Computed values

crystal  system  functional  remark  core-level Zr 3d5/2 binding energy (from the vacuum level of the adsorbate-free surface, calibrated to one measured line) [eV]
surface-hydroxylated m-ZrO₂(1̄11) (4.5 OH_br/nm²)  surface Zr atom (bonded to 6 O, and to N of the adsorbate; 1.5 Å below the adsorbate-free surface's top heavy atom) beside reacted Hf(NEtMe)4 (turned into C12H33HfN4 (with H from the slab, on O and Zr)), coverage 0.75 × 10¹⁴ cm⁻²  r²SCAN ΔSCF on r²SCAN+rVV10 geometries  its lab check passed, but had no case like this; its calibration, in a metal, may not carry over; other products may be lower; less sure for a transition metal in a compound  186.22